We ran MACE-MPA-0 (machine-learned potential) on Hf3ZrC2N2 (P4mm) and found that its formation energy is -1.44 eV/atom. When AgSi2P3 (Imm2) is calculated with PET-OMat-S+D3(BJ) (machine-learned potential), the formation energy is -0.11 eV/atom. When Ca4PBiBr2 (P2/m) is calculated with LDA, the formation energy is -1.57 eV/atom. When Ta2WTiC2 (Pm) is calculated with r²SCAN, the formation energy is -0.64 eV/atom. We ran RPA@r2SCAN on LaOs2Al2B (P4/mmm) (remark: doubtful: it includes the strain energy of another functional's geometry) and found that its formation energy is -0.51 eV/atom. We ran HSE06 on Mo3Mn (Cmmm) (remark: doubtful) and found that its formation energy is 0.15 eV/atom. When Ti2MoSi2 (C2/m) is calculated with r²SCAN, the formation energy is -0.34 eV/atom. We ran HSE06 on Cd2HgS2Te (Imm2) and found that its formation energy is -0.55 eV/atom. We ran PET-OMat-S (machine-learned potential) on ordered Hf1.5Ti0.5Pb (Fmm2) and found that its formation energy is 0.10 eV/atom. We ran LDA on SbVO4 (I41/amd) and found that its formation energy is -2.21 eV/atom. When AgCuAl2O4 (P-6m2) is calculated with r2SCAN+rVV10, the formation energy is -2.28 eV/atom. When SrMgAuSiGe (C2221) is calculated with r²SCAN, the formation energy is -0.56 eV/atom. When vanadium digermanide (VGe2) (I4/mmm) is calculated with r²SCAN, the formation energy is -0.09 eV/atom. When HfMoCu (P4/nmm) is calculated with PET-MAD-S 1.6 (machine-learned potential), the formation energy is -0.16 eV/atom. We ran BEEF-vdW on Sr2PtP (Amm2) and found that its formation energy is -0.91 eV/atom. We ran r2SCAN+D3(BJ)-ATM on NaAg4I5 (I4/mmm) (remark: doubtful: it includes the strain energy of another functional's geometry) and found that its formation energy is -0.68 eV/atom. We ran MACE-MPA-0+D3(BJ) (machine-learned potential) on Ba3Lu4O9 (R32) and found that its formation energy is -3.51 eV/atom. We ran mBEEF on Rb2MgCdF6 (Fm-3m) and found that its formation energy is -3.12 eV/atom. We ran r²SCAN on In2GaAlSbAs3 (P1) and found that its formation energy is -0.39 eV/atom. When LaZn2GaAl (Imm2) is calculated with HSE06 (remark: doubtful: it includes the strain energy of another functional's geometry), the formation energy is -0.54 eV/atom. We ran HSE06 on Ag3PSe4 (P-43m) and found that its formation energy is -0.15 eV/atom. We ran r2SCAN+SOC on BaSr3In4N4 (I4mm) and found that its formation energy is -0.57 eV/atom. We ran PBEsol on Hg5Zn2Se7 (I-4m2) and found that its formation energy is -0.33 eV/atom. When Ca4N2HCl (R-3m) is calculated with PET-MAD-S 1.6+D3(BJ) (machine-learned potential), the formation energy is -1.45 eV/atom.